Computed values

When the initial uptake of bis(acetylacetonato)dioxomolybdenum after the inhibitor bis(dimethylamino)dimethylsilane (100 Pa; a full layer wherever it stays) on clean Mo(110) vs. a-Si3N4 bearing 4.3 NH2/nm² and 4.3 NH/nm² (precursor at 10 Pa) is calculated with transition-state theory on optB88-vdW//r2SCAN+rVV10 (no better than guessing on published processes) (remark: r2SCAN+rVV10 missed its lab check on sticking probabilities; first steps on ideal surfaces, not a film's selectivity; one patch of a glass that a learned potential made; the limits are for a further step that takes 1 s or no time; the slab has a lower form; this approach missed its lab check on selectivity; uptake on Mo(110) may be too high; uptake on Si3N4 may be too low), the lower limit of log10 of the uptake-rate ratio Mo(110)/Si3N4 at 150 °C is -3.7 and the upper bound of log_10(r_Mo(110)/r_Si3N4), r = uptake rate, at 150 °C is 0.1.